Formula & Symmetry & System & Functional & Result \\
\hline
La2NiRh3 & R-3m, #166 & Au_Rh defect, 1 of 12 replaced & PET-OMat-S (machine-learned potential) & substitution energy 0.1 eV \\
(001) Nb2W surface & I4/mmm, #139 & 9.7 Å slab & r²SCAN+SOC & surface energy 2.7 J/m2 \\
CoSn8 & P-62m & (10-10) surface, 13.9 Å film & PBEsol & density of states within about 0.2 eV of the Fermi level 0.564 states/eV per atom \\
(001) AlAu2 surface & I41/amd, #141 & 22.8 Å slab & r²SCAN & work function 4.6 eV \\
InGaAlAs3 & P3m1 & (11-20) surface, 10.3 Å film & HSE06 & surface energy 0.6 J/m2 \\
Mn3Ni2O8 & C2/m, #12 & Fe_Ni defect, 1 of 8 replaced & HSE06 & substitution energy -0.4 eV \\
Fe4Co3 & - & (001) film, about 10 Å thick ({100} on the underlying cubic axes), with Ru for the outermost Fe & LDA & density of states within about 0.2 eV of the Fermi level 1.751 states/eV per atom; spin polarisation near the Fermi level -27.49 %; largest spin moment on one atom 2.620 μB \\
Co2NiTi6W3 & Cmmm, #65 & - & PET-OMat-S (machine-learned potential) & transverse speed of sound in a polycrystal 2.434 km/s; elastic Debye temperature 332.5 K \\